Computed values

With r²SCAN+rVV10, we obtain for a rearranged form of bare β-Ga2O3(010), after adsorbing 7.3 H per nm² (1.37 nm² cell) (remark: a rebuilt layer, which a real surface needn't reach; from a provisional projection) an arithmetic mean of the H-Ga ICOHP over added H atoms bonded to 1 Ga of -6.18 eV and an avg. H-Ga bond order from ICOBI, added H on 1 Ga of 0.86. Calculations on decomposition of adsorbed HCOOH to adsorbed HCO and adsorbed OH on the Mo(110) surface with r²SCAN+rVV10//rev-vdW-DF2 (remark: the same calculation in rev-vdW-DF2 missed its lab check) yield an activation barrier relative to the adsorbed reactant of 0.28 eV and a transition-state energy referenced to the vapor-phase reactant of -1.65 eV. With harmonic transition-state theory on r²SCAN+rVV10//rev-vdW-DF2, we obtain for the reaction CHCHCHCHC* → CHCHCHCH* + C* on the Si-terminated tetragonal MoSi2(112) surface (remark: the same calculation in rev-vdW-DF2 missed its lab check on barriers; the surface itself rearranges; the barrier may be too low, as DFT didn't follow the whole path; the saddle is mainly another motion than the bond's breaking) a log₁₀ of the forward rate constant k_f (s⁻¹) at 200 °C of -13.4, a log₁₀ of the forward rate constant k_f (s⁻¹) at 300 °C of -8.5, a log₁₀ of the forward rate constant k_f (s⁻¹) at 400 °C of -5.1 and a log10 of the backward rate constant in site⁻¹ s⁻¹ at 300 °C and unit coverages of 2.5. Calculations on (cyclopentadienyl)tris(dimethylamido)hafnium adsorbed on a full inhibitor layer of trimethoxy(propyl)silane (bound by Si(nPr)(OMe)3 + H* → SiC5H13O2* + CH4O; 2.8 per nm²), less one molecule per cell, on amorphous SiO2 with 4.1×10¹⁴ OH/cm² (supercell area 1.45 nm², p_gas = 10 Pa) with transition-state theory on HSE06-D3(BJ)//r²SCAN+rVV10 (remark: not checked against measurements; one patch of a glass that a learned potential made; the adsorbed precursor has a lower state, perhaps behind a barrier; the slab has a lower form; with estimated vibrations) yield a log10(θ) at adsorption-desorption equilibrium for the intact molecule, 250 °C, reactions ignored of -6.9.